Within r2SCAN ΔSCF on r2SCAN+rVV10 geometries, a surface Ga atom (bonded to 4 O; level with the adsorbate-free surface's top heavy atom; one of 2 alike) beside intact adsorbed HCOOH on beta-Ga2O3 (010) (clean surface) (areal coverage of 0.73 per square nanometer) (remark: its lab check passed, but had no case like this; the surface is metastable, as it has a lower form; at best metastable, as a reacted form is lower; a bond of the surface opens) is found to have a Ga 2p3/2 core-level shift with respect to the substrate line of 0.08 eV, an initial-state component of the Ga 2p3/2 binding energy shift with respect to the substrate line of 0.01 eV and a final-state contribution to the Ga 2p3/2 core-level shift relative to the substrate peak of 0.07 eV.